{"compound": "hexagonal gadolinium oxysulphide", "space_group": "No. 164", "method": "DFT (r2SCAN)", "electric field gradient Vzz at Gd [×10²¹ V/m²]": 1.44, "Gd quadrupolar asymmetry parameter ηQ": 0.01, "Gd NQCC (absolute value) [MHz]": 44.3, "highest NQR transition frequency for Gd [MHz]": 22.1, "electric field gradient Vzz at O [×10²¹ V/m²]": -1.41, "O quadrupolar asymmetry parameter ηQ": 0.01}
{"compound": "AgCoMnCl6", "space_group": "No. 163", "method": "r2SCAN+U", "electric field gradient Vzz at Ag [×10²¹ V/m²]": -1.80, "Ag quadrupolar asymmetry parameter ηQ": 0.00, "electric field gradient Vzz at Co [×10²¹ V/m²]": 8.37, "Co quadrupolar asymmetry parameter ηQ": 0.00, "Co NQCC (absolute value) [MHz]": 85.0, "highest NQR transition frequency for Co [MHz]": 18.2}